Calculated properties

Compound; Space group; Case; Theory; Remark; Result; experiment
second intermediate in the aqueous oxidation of the Ge-Ge bond of GeH(GeH3)(OH)-GeH3 (a cluster model of germanium) by H2O2 with HCl; -; "3 further explicit waters, etchant at 1 mol/L, its parts already together, multistep oxidation; at this point: adduct"; B3LYP-D4/C-PCM; -; distance between the central Ge and the leaving Ge 2.442 Å; -
Cl-terminated Si(100)-(2×1) (one Cl per dimer atom); -; "etch step (*Si)2(*SiCl)SiCl + HCl(g) → (*Si)(*SiCl)SiCl2 + *SiH (HCl breaking the Si-Si back bond; doped with As; As in place of a subsurface Si, two bonds from the site), A_cell = 1.18 nm²"; r2SCAN+rVV10; "not checked against measurements; a state is metallic, and so sensitive to the k-mesh"; "energy of adsorption before reaction (negative = favourable) -0.17 eV; ΔE_rxn (separated reactants → product, best site found) 0.14 eV"; -
HfO2; Pca21; N on O's site, on the O site with 3 Hf neighbours at a mean 2.10 Å, net spin 1 μB at charge 0 and 0 μB at charge -1, in a metastable form at charge -1; HSE06; -; "(0/−) charge transition level above the VBM 2.33 eV; (0/−) charge transition level below the CBM 3.76 eV"; -
NiCl2* dissociation to NiCl* + Cl* over Si-precovered, Si-terminated NiSi2(111) (15.6 adatoms/nm²); -; slab cell with a surface area of 1.15 nm²; optB88-vdW//rev-vdW-DF2; "the same calculation in rev-vdW-DF2 missed its lab check on clean surfaces' barriers; an adsorbed state may be short-lived"; reverse reaction barrier with respect to separately adsorbed products 0.42 eV; -
TiSi2O6 glass; -; one NO molecule; r2SCAN+rVV10; "not checked against measurements; a learned potential made the glass; the search can miss sites where the gas takes an electron or reacts; in some cells the top is approximate, as no saddle converged"; "median permeation activation energy E_P (5 cells, maximum along the most favorable pathway through the glass, measured from the free gas) 0.67 eV; permeation barrier height ΔE‡ + ΔZPE (highest point of the easiest path through the glass minus the free gas, median of 5 cells) 0.73 eV"; -
Ni(CO)4* → Ni(CO)3* + CO* on H-precovered (10.7 nm⁻²) Al/Ni-terminated NiAl(110); -; slab cell with a surface area of 0.94 nm²; harmonic transition-state theory on optB88-vdW//rev-vdW-DF2; "the same calculation in rev-vdW-DF2 missed its lab check on clean surfaces' barriers; the layer rearranges into a higher form than its reference, and a lower one may exist; the saddle has no imaginary mode on a rigid slab; may be too fast, as any rise to the separated fragments isn't counted"; "log10 of the forward rate coefficient in s⁻¹ at 200 °C 6.4; log10 of the forward rate coefficient in s⁻¹ at 300 °C 7.4; log10 of the forward rate coefficient in s⁻¹ at 400 °C 8.1"; -
wurtzite ZnO, clean (10-10) surface; -; ordered monolayer of the phosphonic acid C2H7O3P (R-PO(OH)2 → RPO3H* + H*, R = ethyl, H* on a surface anion), 3.98 molecules/nm², 2 per cell; r2SCAN+rVV10 on rev-vdW-DF2 geometries; "not checked against measurements; a proton has passed between the heads, so the equation gives their average form"; monolayer formation energy per molecule from the uncoated substrate and the vapor (negative values favorable) -3.28 eV; -
F adsorbed on clean W(100), coverage 5.0 nm⁻²; -; reaction F(g) → F(surface), 0.80 nm² slab cell; RPBE//r2SCAN+rVV10; "r2SCAN+rVV10 missed its lab check; r2SCAN+rVV10's magnetism here may be an artefact"; avg. reaction energy, zero to current coverage -5.29 eV; -
TaSi2; P6222; dissolved Nb, rich limits set by the pure elements or spontaneous vacancies, ignoring other compounds; r²SCAN; not checked against measurements; "equilibrium interstitial diffusion activation energy Q in the Ta-rich limit, measured from its lowest-energy site 6.68 eV; equilibrium interstitial diffusion activation energy Q in the Si-rich limit, measured from its lowest-energy site 8.05 eV"; -
bare GaN(10-10); -; ordered monolayer of the carboxylic acid C12H24O2 (R-COOH → RCOO* + H*, R = undecyl, H* on a surface anion), 3.04 molecules per nm², 1 per cell; BEEF-vdW on rev-vdW-DF2 geometries; "this kind of calculation missed its lab check; such changes were mostly too negative"; surface-dipole contribution to the work function change on coating (vacuum-level step, no band bending) -1.07 eV; -
amorphous In-Ga-Zn-O (In:Ga:Zn = 3:1:1); -; "In atom (bonded to 5 O; 3.24 Å from the defect) at interstitial H (charge -1; as H on metal; nearest metals Zn at 1.7 Å, In at 1.8 Å, Zn at 2.8 Å, Ga at 3.1 Å and In at 3.2 Å)"; r²SCAN; "not checked against measurements; a learned potential made the glass; usually not the lowest form at this charge; without the cell's charged background, about 0.2 eV higher per unit of positive charge; with the core hole its sign may differ"; "initial-state In 1s binding energy relative to the average for indium in the defect-free film 0.10 eV; initial-state ΔBE(In 1s) vs. the same atom without the defect 0.09 eV"; -
(101) surface of α-cristobalite SiO2 with 4.9 Q³ silanols/nm²; -; "band of the C-C stretch of CH bonded to two C and Ir (mixed with the scissor of CH2 bonded to two C; bend of CH bonded to two C and Ir; one mode per cell) at the reacting site after the step O-H* + Ir(MeCp)(chd) → O-Ir(chd)* + MeCpH (chd = 1,3-cyclohexadiene), 1.6 nm² per periodic cell"; r2SCAN+rVV10; "such values missed their lab check in r2SCAN+rVV10; the product may have lower forms"; ω_harm 1457 1/cm; -
W at the Σ = 19 (331)[1-10] symmetric tilt boundary in face-centered cubic Cu; -; replacing Cu, 3.59 solute atoms per nm²; r2SCAN + Landauer transport; "this method missed its lab check on pure metals' clean boundaries; may not be converged"; "RA_doped − RA_clean 0.465 fΩ m²; resistance–area product (RA) 0.720 fΩ m²; R̄ 45.5 %; Landauer conductance per unit area 0.6317 ×10¹⁵ S/m²"; -
Al7BN8; Cm; point defect Ir_Al, chemically ordered alloy, 4b site, 4 N neighbors, mean bond length 1.90 Å; r²SCAN; -; "minimum Ir–N interatomic distance in charge state -1 2.08 Å; magnitude of the Ir displacement from its lattice site for defect charge -1 0.41 Å; minimum Ir–N interatomic distance in charge state -2 2.11 Å; magnitude of the Ir displacement from its lattice site for defect charge -2 0.51 Å; minimum Ir–N interatomic distance in charge state -3 2.11 Å; magnitude of the Ir displacement from its lattice site for defect charge -3 0.58 Å"; -
Zr3Al; Pm-3m; randomly distributed substitutional Zr on Al sites, Al-site fraction 23%, overall site fraction 5.8/100; LDA on PBEsol geometries; -; density of states at the Fermi level 1.0 states/(eV atom); -
vacant Si site near the boundary between HfO2 and a Si(001) substrate; -; 0.3 Å into the Si from interface 2, the lower (001) face of Si against HfO2, at a site bonded to 2 O + 2 Si; HISS; "one site in one model; includes a wider rearrangement of the stack; the same calculation in HSE06 missed its lab check"; (+2/0) charge transition level above the Si VBM 0.30 eV; -
transition state of the gas-phase reaction Hf(N(CH3)2)3Cp + Si(NH2)4 → Hf(N(CH3)2)3(NH2) + Si(NH2)3(cyclo[CHCHCHCHCH]); -; "singlet path; second reactant: a molecular model of an amino group; surface modeled: silicon nitride"; ωB97X-D3(BJ); another of the model's groups binds in the highest saddle, which may lie too low; "interatomic distance R(Si-C) of the incipient bond 2.11 Å; Mayer's bond order for the nascent silicon-carbon bond 0.71"; -
gaseous TiF4(CO); -; name: carbonyltetrafluorotitanium; binary-encounter-Bethe (BEB) theory on G0W0 levels//ωB97X-D3(BJ); not checked against measurements; "total ionization cross section at an incident electron energy of 200 eV 9.59 Å²; total ionization cross section at an incident electron energy of 500 eV 6.36 Å²; total ionization cross section at an incident electron energy of 1000 eV 4.06 Å²"; -
titanium carbosilicide; P63/mmc; Be diffusing by the vacancy mechanism, Si-site substitutional–vacancy pair, vacancy also on the Si site; PBEsol on r2SCAN geometries; not checked against measurements; solute–vacancy binding energy (positive = attractive) 0.00 eV; -
clean Al(111) single-crystal surface; -; ordered monolayer of the thiol C12H10S (R-SH → RS* + ½ H2, R = biphenyl-4-yl), 3.63 molecules/nm², 1 per cell; optB88-vdW on rev-vdW-DF2 geometries; "this kind of calculation missed its lab check; such changes were mostly too negative; noisy by about 0.05 eV; a thicker slab binds a little more weakly"; work-function modification Δϕ due to the coating -0.53 eV; -
diamond-cubic germanium; -; point defect Nb_Ge, at the measured lattice, charge -1, spin 1, about Td symmetry, nucleus: Ge with 4 Ge at 2.44 to 2.45 Å, 4.04 Å from the atom with the most spin, mean of 12 alike; DD-PBE0 on HSE06 geometries; -; local spin population from Voronoi analysis 0.014 electrons; -
iridium(IV) oxide; P42/mnm; migration of the Ag interstitial; PBEsol on r2SCAN geometries; "not checked against measurements; a structure wasn't relaxed in its final electronic state"; "migration barrier E_m (∥ [001]) 0.04 eV; E_m (3D) 2.52 eV; solution energy at the highest saddle point, relative to bulk Ag 5.90 eV"; -
single layer of MoS2, modified by S→O substitution at 2.9 per nm²; -; recoil ejection of MoO2 from the surface, 19.18 eV recoil along the outward surface normal applied to MoO2 as a unit, bridging ligands included, 4 Mo-S and 4 O-Mo surface bonds, Mo 1.66 Å beneath the topmost atom, 1.40 nm² supercell, T = 0 K, single MD trajectory; r2SCAN molecular dynamics; -; "MoO2 displacement along the outward normal at t = 122.3 fs 3.51 Å; MoO2 displacement along the outward normal at t = 154.09 fs 4.01 Å; MoO2 displacement along the outward normal at t = 190.76 fs 4.51 Å; MoO2 displacement along the outward normal at t = 241.93 fs 5.00 Å; MoO2 displacement along the outward normal at t = 298.08 fs 5.51 Å; MoO2 displacement along the outward normal at t = 354.88 fs 6.00 Å"; -
cobalt metal; P63/mmc; (40-43) surface, non-reconstructed, misoriented from (10-11), terraces capped by a narrowly spaced plane pair, energetically preferred edge termination at the PBEsol level, its lowest-coordination site being Co with 8 nearest neighbors; LDA on rescaled PBEsol geometries; not checked against measurements; E_vac − E_F 5.2 eV; Co (phase not stated): work function = 5 eV (clean surface in vacuum)